Simulation summary

compound & symmetry & method & remark & result \\
\hline
Co₄Pd₃Pt & Cm & PET-OMat-S (machine-learned potential) & - & shear modulus (Hill average) 63.37 GPa; Young's modulus (Hill average) 169.5 GPa; highest zone-centre vibration of the computed cell 254.6 cm⁻¹; Poisson's ratio (Hill average) 0.337; longitudinal speed of sound in a polycrystal 4.707 km/s; transverse speed of sound in a polycrystal 2.332 km/s \\
FeCo₄Pd₅ & Pmmm & PET-OMat-S (machine-learned potential) & - & shear modulus (Hill average) 75.65 GPa; Young's modulus (Hill average) 194.5 GPa; highest zone-centre vibration of the computed cell 221.5 cm⁻¹; Poisson's ratio (Hill average) 0.286; longitudinal speed of sound in a polycrystal 4.972 km/s; transverse speed of sound in a polycrystal 2.723 km/s \\
Fe₅Ga & C2/m & MACE-MPA-0 (machine-learned potential) & - & shear modulus (Hill average) 78.06 GPa; Young's modulus (Hill average) 204.7 GPa; Poisson's ratio (Hill average) 0.311; longitudinal speed of sound in a polycrystal 5.995 km/s; transverse speed of sound in a polycrystal 3.139 km/s; elastic Debye temperature 454.2 K \\
In₆Al₃GaP₁₀ & C2 & SevenNet-0 (machine-learned potential) & - & shear modulus (Hill average) 29.17 GPa; Young's modulus (Hill average) 76.16 GPa; highest zone-centre vibration of the computed cell 381.9 cm⁻¹; energy of mixing from In3Ga2P5 and In3Al2P5 in the I-4m2 structure -0.837 meV/atom; Poisson's ratio (Hill average) 0.305; Vickers hardness (empirical estimate) 4.405 GPa \\
BeHgZn₃Te₅ & Imm2 & MACE-MPA-0 (machine-learned potential) & - & shear modulus (Hill average) 20.68 GPa; Young's modulus (Hill average) 54.18 GPa; Poisson's ratio (Hill average) 0.310; longitudinal speed of sound in a polycrystal 3.582 km/s; transverse speed of sound in a polycrystal 1.879 km/s; elastic Debye temperature 202.3 K \\
NaSiGe₅ & Cmc2₁ & MACE-MPA-0 (machine-learned potential) & doubtful: it relaxed to a cell whose proportions differ from the given one's by over 8% & shear modulus (Hill average) 23.74 GPa; Young's modulus (Hill average) 61.79 GPa; highest zone-centre vibration of the computed cell 294.1 cm⁻¹; energy of mixing from NaSi6 and NaGe6 in the Cmcm structure 6.828 meV/atom; Poisson's ratio (Hill average) 0.301; longitudinal speed of sound in a polycrystal 4.317 km/s \\
PdAu₂Sn₂ & C2/c & PBEsol & - & shear modulus (Hill average) 22.40 GPa; Young's modulus (Hill average) 63.10 GPa; Poisson's ratio (Hill average) 0.409; longitudinal speed of sound in a polycrystal 3.390 km/s; transverse speed of sound in a polycrystal 1.332 km/s; elastic Debye temperature 167.2 K \\
WO3 & P4/nmm & vdW-DF3-opt1 & - & shear modulus (Hill average) 97.22 GPa; Young's modulus (Hill average) 247.8 GPa; elastic constant C11 341.9 GPa; elastic constant C12 200.5 GPa; elastic constant C13 100.4 GPa; elastic constant C33 232.3 GPa \\
Co₃CuAl₃ & R3m & SevenNet-0 (machine-learned potential) & - & shear modulus (Hill average) 43.21 GPa; Young's modulus (Hill average) 118.3 GPa; elastic constant C11 205.2 GPa; elastic constant C12 123.7 GPa; elastic constant C13 109.9 GPa; elastic constant C33 268.3 GPa \\
Fe14CoNi & I4/mmm & SevenNet-0 (machine-learned potential) & - & shear modulus (Hill average) 48.26 GPa; Young's modulus (Hill average) 129.9 GPa; highest zone-centre vibration of the computed cell 293.1 cm⁻¹; energy of mixing from Fe7Co and Fe7Ni in the P4/mmm structure 2.601 meV/atom; Poisson's ratio (Hill average) 0.346 \\
MgRuGa & I4mm & PET-MAD-S 1.6 (machine-learned potential) & - & shear modulus (Hill average) 64.95 GPa; Young's modulus (Hill average) 154.2 GPa; elastic constant C11 182.0 GPa; elastic constant C12 72.05 GPa; elastic constant C13 44.26 GPa; elastic constant C33 98.41 GPa \\
Nb₅Ru & P4/mmm & PET-OMat-S (machine-learned potential) & - & shear modulus (Hill average) 43.74 GPa; Young's modulus (Hill average) 122.0 GPa; elastic constant C11 278.9 GPa; elastic constant C12 160.9 GPa; elastic constant C13 140.6 GPa; elastic constant C33 286.9 GPa \\
ZrTi₆N₇ & R-3m & MACE-MPA-0 (machine-learned potential) & - & shear modulus (Hill average) 153.4 GPa; Young's modulus (Hill average) 382.2 GPa; elastic constant C11 445.2 GPa; elastic constant C12 139.3 GPa; elastic constant C13 165.3 GPa; elastic constant C33 423.3 GPa \\
Ti₃Fe₅RuSi₃ & Imm2 & r2SCAN & - & shear modulus (Hill average) 162.8 GPa; Young's modulus (Hill average) 401.8 GPa; Poisson's ratio (Hill average) 0.234; longitudinal speed of sound in a polycrystal 8.046 km/s; transverse speed of sound in a polycrystal 4.741 km/s; elastic Debye temperature 690.6 K \\
Hf₂ZrTi₃Sn₃ & Amm2 & MACE-MPA-0 (machine-learned potential) & - & shear modulus (Hill average) 46.83 GPa; Young's modulus (Hill average) 124.1 GPa; highest zone-centre vibration of the computed cell 238.0 cm⁻¹; energy of mixing from ZrTiSn and HfTiSn in the P-62m structure 0.065 meV/atom; Poisson's ratio (Hill average) 0.325; longitudinal speed of sound in a polycrystal 4.605 km/s \\
Ti₂Mo₂Ru & I4/mmm & PET-MAD-S 1.6 (machine-learned potential) & - & shear modulus (Hill average) 82.55 GPa; Young's modulus (Hill average) 212.1 GPa; elastic constant C11 321.3 GPa; elastic constant C12 82.76 GPa; elastic constant C13 93.59 GPa; elastic constant C33 297.0 GPa \\
CrCdO₆I & P312 & PET-OMat-S (machine-learned potential) & not the ground state & shear modulus (Hill average) 46.86 GPa; Young's modulus (Hill average) 122.6 GPa; elastic constant C11 234.5 GPa; elastic constant C12 101.6 GPa; elastic constant C13 58.89 GPa; elastic constant C33 122.2 GPa \\
Mg₄Zr₅ & I4/mmm & EAM (force field) & - & shear modulus (Hill average) 33.50 GPa; Young's modulus (Hill average) 90.66 GPa; elastic constant C11 159.6 GPa; elastic constant C12 55.07 GPa; elastic constant C13 94.10 GPa; elastic constant C33 120.9 GPa \\
Cd₂ZnS₂Se & Cmc2₁ & PBEsol & - & shear modulus (Hill average) 20.53 GPa; Young's modulus (Hill average) 55.58 GPa; Poisson's ratio (Hill average) 0.353; longitudinal speed of sound in a polycrystal 4.247 km/s; transverse speed of sound in a polycrystal 2.022 km/s; elastic Debye temperature 235.2 K \\
LaY₂Mn₄Sn₄ & Immm & PET-OMat-S (machine-learned potential) & - & shear modulus (Hill average) 35.60 GPa; Young's modulus (Hill average) 89.09 GPa; highest zone-centre vibration of the computed cell 204.6 cm⁻¹; energy of mixing from La3Mn4Sn4 and Y3Mn4Sn4 in the Immm structure -2.737 meV/atom; Poisson's ratio (Hill average) 0.251; longitudinal speed of sound in a polycrystal 4.007 km/s \\
Ga₅Al₃Se₇S & P3m1 & PET-OMat-S+D3(BJ) (machine-learned potential) & - & shear modulus (Hill average) 19.08 GPa; Young's modulus (Hill average) 47.39 GPa; elastic constant C11 97.41 GPa; elastic constant C12 24.74 GPa; elastic constant C13 7.95 GPa; elastic constant C33 36.36 GPa \\
MnNiSe₃ & R-3 & PET-OMat-S (machine-learned potential) & - & shear modulus (Hill average) 31.54 GPa; Young's modulus (Hill average) 82.53 GPa; elastic constant C11 118.5 GPa; elastic constant C12 46.90 GPa; elastic constant C13 55.42 GPa; elastic constant C33 95.01 GPa \\
Zr3NbCo8 & R3m & PET-OMat-S (machine-learned potential) & - & shear modulus (Hill average) 81.08 GPa; Young's modulus (Hill average) 210.2 GPa; elastic constant C11 287.4 GPa; elastic constant C12 120.1 GPa; elastic constant C13 111.2 GPa; elastic constant C33 290.9 GPa \\
Fe₄Co₆Ni₅Pd & P1 & MACE-MPA-0 (machine-learned potential) & - & shear modulus (Hill average) 79.71 GPa; Young's modulus (Hill average) 207.7 GPa; highest zone-centre vibration of the computed cell 275.9 cm⁻¹; Poisson's ratio (Hill average) 0.303; longitudinal speed of sound in a polycrystal 5.675 km/s; transverse speed of sound in a polycrystal 3.017 km/s \\